Computed values

rev-vdW-DF2//r²SCAN+rVV10 predicts that the etch step *AlCl + *OH + HF(g) + HF(g) → *AlCl-F + HF(g) + H2O(g) (HF turning OH into H2O, with a second HF as the proton's relay) on surface-chlorinated α-Al2O3(0001) with terminal Cl and bridging OH coverages of 5.1 and 5.1 nm⁻², respectively (computational cell spanning 1.37 nm² in the surface plane) (remark: not checked against measurements) has a total adsorption energy of the two co-adsorbed reactants (negative for exothermic adsorption) of -0.90 eV and a reaction energy from separated reactants to separated products of -0.13 eV. r²SCAN+rVV10 gives pristine MgO(100) after adsorption of 0.7 HCl/nm² (simulation cell with a 1.41 nm² cross-section parallel to the surface) an E_HOMO of the slab's top half (vs. vacuum level) of -6.33 eV and a vacuum-referenced CBM projected on the upper half of the slab of -1.63 eV. RPBE predicts that Mn_Si at the (110) twin boundary of MnP-type NiSi (0.68 nm² per solute atom) (remark: not checked against measurements) has a solute binding energy at the most stable site relative to a substitutional site in bulk NiSi, negative if bound of -0.73 eV. ωB97M-V//PBE0-D3(BJ) in PySCF predicts that the gas-phase reaction PH2(tBu) + HF → PH(tBu)F + H2 has a ΔH_298K for the reaction of -17.0 kJ mol⁻¹.